First-principles data

Compound	Space group	System	Method	Remark	Result
In<sub>7</sub>Te<sub>10</sub> (indium telluride)	No. 155	hole carriers	r2SCAN+SOC	The undoped crystal's own electrons and holes change the coefficient by 10 μV/K or more up to 10¹⁸ per cm³ at 900 K, and the second set's often at heavier doping and lower temperature too. Those values hang on the gap, and on giving electrons and holes the same relaxation time. r2SCAN usually makes a gap too narrow. In the DFT code and without spin-orbit coupling, HSE06 gives these bands a gap of 1.72 eV	Seebeck coefficient at 300 K (doping 1e+18 per cm³) 598 μV/K; Seebeck coefficient at 300 K (doping 1e+19 per cm³) 400 μV/K; Seebeck coefficient at 300 K (doping 1e+20 per cm³) 209 μV/K; Seebeck coefficient at 300 K (doping 1e+21 per cm³) 11 μV/K
MgTa<sub>2</sub>S<sub>4</sub> (magnesium tantalum sulfide)	No. 44	-	r²SCAN	-	mean on site force constant (Mg) 68 N/m; mean on site force constant (Ta) 335 N/m; mean on site force constant (S) 186 N/m